compound; space group; system; functional; remark; result
cubic Fe₁₂PtPd₃; #229; neutral iron vacancy defect (Vac_{Fe}), 32-atom supercell; DFT (PBEsol); -; "average displacement of first-nearest-neighbor atoms away from the defect site -0.041 angstrom; maximum host-atom displacement Δr_max 0.058 angstrom"
orthorhombic Mo₂CrIr₅; #38; neutral chromium-on-molybdenum antisite (Cr_{Mo}) (next to 2 Cr, 8 Ir and 2 Mo), 32-atom supercell; r2SCAN meta-GGA; -; "average displacement of first-nearest-neighbor atoms away from the defect site -0.029 angstrom; maximum host-atom displacement Δr_max 0.038 angstrom"
Ni2Cu7; P-62m; neutral Cu vacancy (11-fold site), 27-atom cell; r2SCAN meta-GGA; -; "average displacement of first-nearest-neighbor atoms away from the defect site -0.038 angstrom; maximum host-atom displacement Δr_max 0.048 angstrom"
Mg4PdBi; C2/c; neutral Mg vacancy (4-fold site), 24-atom cell; r2SCAN meta-GGA; doubtful: the result may have an error that comes from the set-up or the analysis; average displacement of first-nearest-neighbor atoms away from the defect site 0.049 angstrom
tetragonal CrCo₂Ga; #123; neutral chromium vacancy defect (Vac_{Cr}), 32-atom supercell; r2SCAN meta-GGA; -; "average displacement of first-nearest-neighbor atoms away from the defect site -0.035 angstrom; maximum host-atom displacement Δr_max 0.062 angstrom"
YScAlN3; P3m1; neutral Sc vacancy (site 1 of 2), 48-atom cell; r2SCAN meta-GGA; -; "average displacement of first-nearest-neighbor atoms away from the defect site 0.124 angstrom; maximum host-atom displacement Δr_max 0.178 angstrom"
tetragonal ScFe₄Ga₄Al₄; #139; neutral iron-on-aluminum antisite (Fe_{Al}), 26-atom supercell; DFT (PBEsol); -; "average displacement of first-nearest-neighbor atoms away from the defect site -0.046 angstrom; maximum host-atom displacement Δr_max 0.170 angstrom"
Ta3Ti2C5; R-3m; neutral Ta vacancy (site 2 of 2), 40-atom cell; r2SCAN meta-GGA; -; "average displacement of first-nearest-neighbor atoms away from the defect site 0.043 angstrom; maximum host-atom displacement Δr_max 0.087 angstrom"
triclinic CdSnSe₂; #2; neutral tin vacancy defect (Vac_{Sn}) (site 2 of 2), 24-atom supercell; r2SCAN meta-GGA; -; "average displacement of first-nearest-neighbor atoms away from the defect site 0.097 angstrom; maximum host-atom displacement Δr_max 0.146 angstrom"
tetragonal ordered Ba₀.₇₅Ca₀.₂₅F₂; #139; neutral barium vacancy defect (Vac_{Ba}) (site 1 of 2), 24-atom supercell; r2SCAN meta-GGA; -; "average displacement of first-nearest-neighbor atoms away from the defect site 0.292 angstrom; maximum host-atom displacement Δr_max 0.303 angstrom"
orthorhombic ScNi₃B₂; #74; neutral nickel vacancy defect (Vac_{Ni}) (4-fold site), 36-atom supercell; r2SCAN meta-GGA; -; "average displacement of first-nearest-neighbor atoms away from the defect site -0.069 angstrom; maximum host-atom displacement Δr_max 0.154 angstrom"
cubic BaIr₂; #212; neutral iridium vacancy defect (Vac_{Ir}), 24-atom supercell; r2SCAN meta-GGA; doubtful: the cell's symmetry or starting geometry may have kept it from a lower structure; "average displacement of first-nearest-neighbor atoms away from the defect site -0.678 angstrom; maximum host-atom displacement Δr_max 0.685 angstrom"
La2Cu3Ga4Al; P-4m2; neutral La-on-Ga antisite (site 1 of 3), 30-atom cell; r2SCAN meta-GGA; -; "average displacement of first-nearest-neighbor atoms away from the defect site 0.249 angstrom; maximum host-atom displacement Δr_max 0.253 angstrom"
orthorhombic Al₆PAs₅; #21; neutral arsenic vacancy defect (Vac_{As}) (site 3 of 3), 48-atom supercell; HSE06 hybrid DFT; -; "average displacement of first-nearest-neighbor atoms away from the defect site -0.268 angstrom; maximum host-atom displacement Δr_max 0.346 angstrom"
monoclinic ScHf₂TaC₄; #10; neutral hafnium vacancy defect (Vac_{Hf}) (site 1 of 2), 32-atom supercell; r2SCAN meta-GGA; -; "average displacement of first-nearest-neighbor atoms away from the defect site 0.125 angstrom; maximum host-atom displacement Δr_max 0.144 angstrom"
hexagonal Ca₅Mg; #189; neutral calcium-on-magnesium antisite (Ca_{Mg}), 36-atom supercell; r2SCAN meta-GGA; -; "average displacement of first-nearest-neighbor atoms away from the defect site 0.073 angstrom; maximum host-atom displacement Δr_max 0.088 angstrom"